{"formula": "4H-SiC", "case": "Rh-on-C substitution, 4H polytype, quasi-cubic (k) C site, charge +1, no free-carrier scattering, 1e20 defects/cm³, averaged over directions", "xc": "r²SCAN + T-matrix and Boltzmann transport", "remark": "this method missed its lab check on dopants that give free carriers; the defect's scattering is probably a little low", "lattice thermal conductivity at 300 K with defect scattering from force-constant changes only [W/(m·K)]": 215}
{"formula": "the gas-phase reaction Ta(NtBu)(NH2)3 → Ta(NtBu)(NH2)2 + NH2", "xc": "ωB97M(2)//PBE0-D3(BJ)", "remark": "not checked against measurements", "bond-breaking enthalpy at 298 K [kJ/mol]": 430.9}
{"formula": "am-InGaZnO₄", "case": "O atom (bonded to 1 In and 2 Ga; to 1 In, 2 Ga and 1 Zn without the defect; 2.83 Å from the defect) at an O vacancy (charge +2; the missing O was bonded to 1 In, 1 Ga and 2 Zn; nearest metals Zn at 2.2 Å, Zn at 2.4 Å, In at 2.4 Å, Ga at 3.0 Å and In at 3.6 Å)", "xc": "r²SCAN", "remark": "not checked against measurements; a learned potential made the glass; includes a lasting rearrangement of the glass; without the cell's charged background, about 0.2 eV higher per unit of positive charge; with the core hole its sign may differ", "initial-state contribution to the O 1s binding energy shift from the average over O atoms in the defect-free film [eV]": 0.35, "initial-state oxygen 1s core-electron binding energy minus that of the same atom without the defect [eV]": -0.05}
{"formula": "incoming Cl atom adsorbed on Ru(0001) with 6.9 Cl per nm² already on the surface", "case": "1.02 nm² cell", "xc": "RPBE//rev-vdW-DF2", "remark": "the same calculation in rev-vdW-DF2 missed its lab check on clean surfaces", "adsorbate binding energy (negative = attractive) [eV]": -2.09, "shift in adsorption energy vs. the clean surface (positive if weaker) [eV]": 1.31}
{"formula": "pristine Ir(111)", "case": "C atom (in C9H15Pt; bonded to 2 H and C, and to Ir of the surface) of the adsorbed product of the step Pt(MeCp)Me3 → C9H15Pt* + H* (Pt(MeCp)Me3 dissociates at a C-H bond of the ring's methyl), coverage 0.98 per nm²", "xc": "r²SCAN on r²SCAN+rVV10 geometries", "remark": "the product may have lower forms", "Bader charge on C in the ground state [e]": -0.07, "final-state Bader charge of C, including the core-hole charge [e]": -1.11, "number of electrons gained by the adsorbate on core-hole formation from Bader analysis, which overestimates the charge transfer": 0.78}
{"formula": "clean Si(100)-p(2×2) with buckled dimers", "case": "surface Si atom (bonded to 3 Si, and to Si of the adsorbate; 0.3 Å below the adsorbate-free surface's top heavy atom) beside reacted SiHCl3 (split into Cl2HSi (on Si) and Cl (on Si)), coverage 0.85 per nm²", "xc": "r²SCAN ΔSCF on r²SCAN+rVV10 geometries", "remark": "its lab check passed, but had no case like this; other products may be lower", "E_B(Si 2p3/2) (adsorbate-free surface E_vac = 0, calibrated to one experimental line) [eV]": 104.45, "Si 2p3/2 CLS relative to the substrate component [eV]": 0.21, "initial-state contribution to the Si 2p3/2 core-level shift relative to the substrate peak [eV]": 0.10, "final-state contribution to the Si 2p3/2 core-level shift relative to the substrate peak [eV]": 0.11}
{"formula": "product complex of the gas-phase reaction Si(CH3)3(N(CH3)2) + Si(NH2)(OSiH3)3 → Si(CH3)3(NHSi(OSiH3)3) + HN(CH3)2", "case": "singlet; second reactant: a molecular model of an amino group on oxide; surface modeled: silicon oxynitride", "xc": "PBE0-D3(BJ)//ωB97X-D3(BJ)", "remark": "not checked against measurements", "enthalpy at 298 K with respect to the infinitely separated reactants [kJ/mol]": -58.8}
{"formula": "heavily magnesium-doped GaAs (F-43m, 1.4×10²¹ dopant atoms/cm³ on 6.25% of the gallium sites)", "case": "periodic array of neutral dopants, at the undoped r2SCAN lattice, no spin-orbit coupling", "xc": "r²SCAN", "remark": "not checked against measurements", "ratio of free-hole concentration to dopant concentration": 1}
{"formula": "K–Mn pair (neutral atoms, isolated)", "case": "lowest electronic state found, head-on collision, by centre-of-mass energy", "xc": "scalar-relativistic CCSD(T)", "remark": "not checked against measurements", "minimum approach distance at an energy of 1 eV [Å]": 2.604, "minimum approach distance at an energy of 10 eV [Å]": 1.549, "minimum approach distance at an energy of 30 eV [Å]": 1.229, "minimum approach distance at an energy of 100 eV [Å]": 0.923, "minimum approach distance at an energy of 300 eV [Å]": 0.698, "minimum approach distance at an energy of 1000 eV [Å]": 0.4873}
{"formula": "HfZrO₄", "sg": "P-1", "case": "Si-on-Hf substitution, an ordered alloy", "xc": "HSE06", "distance between Si and its nearest neighbor O in the -1 charge state [Å]": 1.66, "Si dopant offset from the lattice site at q = -1 [Å]": 0.61, "distance between Si and its nearest neighbor O in the -2 charge state [Å]": 1.77, "Si dopant offset from the lattice site at q = -2 [Å]": 0.49}
{"formula": "hydroxylated m-ZrO₂(-111) with 4.5 bridging OH/nm²", "case": "reaction O-H* + Ru(dmpd)2 → O-Ru(dmpd)* + Hdmpd (Ru(dmpd)2 = bis(2,4-dimethylpentadienyl)ruthenium), 1.33 nm² cell", "xc": "optB88-vdW//r²SCAN+rVV10", "remark": "r2SCAN+rVV10 missed its lab check on barriers", "E_TS − E_IS, with the adsorbed state as initial state (IS) [eV]": 1.21, "apparent activation energy relative to the separated reactants [eV]": 0.05}
{"formula": "O vacancy with added H near the interface of orthorhombic Hf0.5Zr0.5O2(100) on amorphous SiO2", "case": "0.7 Å into the orthorhombic Hf0.5Zr0.5O2 from interface 1", "xc": "r²SCAN", "remark": "one site in one model; not checked against measurements", "binding energy (positive if bound) relative to interstitial H 6.2 Å into the orthorhombic Hf0.5Zr0.5O2 (Fermi level at the CBM of orthorhombic Hf0.5Zr0.5O2) [eV]": 0.71}